Calculated properties

monoclinic C2CuNiS4Sb4 (Cm) / r2SCAN (remark: doubtful: it includes the strain energy of another functional's geometry) / ΔEf: 0.38 eV/atom
cubic Li2SiZn (F-43m) / PBEsol+D3(BJ) (remark: doubtful: it includes the strain energy of another functional's geometry) / ΔEf: -0.33 eV/atom
tetragonal Mg2Mo4NiRh5 (I4/mmm) / MACE-MPA-0 (machine-learned potential) / ΔEf: -0.23 eV/atom
orthorhombic Sn2Ti5Zr (Pmm2) / BEEF-vdW / ΔEf: -0.25 eV/atom
L12 trinickel silicide / PET-OMat-S (machine-learned potential) / ΔEf: -0.45 eV/atom [experiment: formation enthalpy -149 kJ/mol (298 K)]
orthorhombic calcium metastannate (Cmcm) / r2SCAN+D3(BJ)-ATM / ΔEf: -2.52 eV/atom
tetragonal Ge2N4Zr (I-42d) / PBEsol / ΔEf: -0.58 eV/atom
tetragonal Al4Ge3Mn4Si (I4mm) / PET-OMat-S (machine-learned potential) / ΔEf: -0.25 eV/atom
orthorhombic iridium monoboride (Pnma) / LDA (remark: doubtful: it includes the strain energy of another functional's geometry) / ΔEf: -0.26 eV/atom
tetragonal MgRh2W (P4/mmm) / PET-OMat-S (machine-learned potential) / ΔEf: -0.34 eV/atom
monoclinic Ba2Ir2O3S (Pm) / mBEEF (remark: doubtful: it includes the strain energy of another functional's geometry) / ΔEf: -1.49 eV/atom
scheelite-type yttrium vanadate / HSE06 / ΔEf: -3.16 eV/atom
orthorhombic Ge2La3Ni3 (Cmcm) / HSE06 (remark: doubtful: it includes the strain energy of another functional's geometry) / ΔEf: -0.60 eV/atom
rhombohedral InSe3Y (R3m) / rVV10 / ΔEf: -1.17 eV/atom
monoclinic BaP3 (C2/m) / RPA@r2SCAN / ΔEf: -0.81 eV/atom
cubic Cu2LiSi (Fm-3m) / PBEsol+D3(BJ) (remark: doubtful: it includes the strain energy of another functional's geometry) / ΔEf: -0.30 eV/atom
orthorhombic rubidium bisulfide (Cmcm) / MS1 (remark: doubtful: it includes the strain energy of another functional's geometry) / ΔEf: -0.88 eV/atom [experiment: RbHS (R-3m): formation enthalpy -268.2 kJ/mol (298 K)]
orthorhombic Ca2Zn3 (Immm) / r2SCAN / ΔEf: -0.28 eV/atom
orthorhombic Cd2PbRb4Sn (Amm2) / HSE06 (remark: doubtful: it includes the strain energy of another functional's geometry) / ΔEf: -0.19 eV/atom
PtCuAl4 (C2/m) / r2SCAN+SOC (remark: doubtful: it includes the strain energy of another functional's geometry) / ΔEf: -0.59 eV/atom
hexagonal Mo3N4Ti (P6_3/mmc) / HSE06 / ΔEf: -0.69 eV/atom
tetragonal RuSc2Sn (P4/mmm) / r2SCAN+SOC / ΔEf: -0.67 eV/atom
Ga6AlInAs7Sb (Cm) / AM05 (remark: doubtful: it includes the strain energy of another functional's geometry) / ΔEf: -0.27 eV/atom
HfZr2Ag (P4/mmm) / LDA (remark: doubtful: it includes the strain energy of another functional's geometry) / ΔEf: -0.08 eV/atom